Formula & Symmetry & Case & Functional & Remark & Surface energy per unit area [J/m2] \\
\hline
V3W & Fm-3m & (110) surface, 10.6 Å film & r2SCAN+SOC & doubtful: it includes the strain energy of another functional's geometry & 2.85 \\
(11-20)-oriented PdIr2Fe surface & R-3m & 8.1 Å slab & SevenNet-l3i5 (machine-learned potential) & - & 1.68 \\
(11-20)-oriented Zn3Hg2Se2Te3 surface & R3m & 4.3 Å slab & PBEsol & - & 0.22 \\
BaCaSn & Pnma & (010) surface, 7.9 Å film & r2SCAN & - & 0.72 \\